Calculated properties

CuO2Rb (C2/c) / r2SCAN / lattice constant a 6.708 Å / lattice constant b 9.250 Å / lattice constant c 5.302 Å / density 3.810 g/cm³ / mean distance to the nearest neighbour 2.080 Å / β of the conventional cell 106.4 °
As2La2Pt (P6_3/mmc), Sn at the As position (SnAs) (6-fold site), substituted fraction x = 1/12 / HSE06 / substitution energy 2.56 eV
Co2PdSc3 (P4/mmm), (110) slab, 4.4 Å thick film / SevenNet-0 (machine-learned potential) / surface energy 1.10 J/m²
CoRhTa4 (P4/mcc) / optPBE-vdW (remark: doubtful: it includes the strain energy of another functional's geometry) / formation energy -0.26 eV per atom
F6MoSr (P312), Ba at the Sr position (BaSr), substituted fraction x = 1/6 / r2SCAN / calculated widest gap near the Fermi level 0.890 eV / calculated gap between filled and empty levels 0.671 eV
Au4CaNb11 (Cc), dopants far apart / r²SCAN+SOC / density of states within about 0.4 eV of the Fermi level 0.953 states/eV per atom
CrPd3Ti4 (P4/mmm), (110) slab, 6.2 Å thick film / r2SCAN / net magnetic moment 0.57 μB per atom
ordered Mg0.25Zn0.75La (Pmmm), Hf at the La position (HfLa) (next to 6 La, 2 Mg and 6 Zn), substituted fraction x = 1/16 / vdW-DF3-opt1 (remark: doubtful: it includes the strain energy of another functional's geometry) / substitution energy 0.97 eV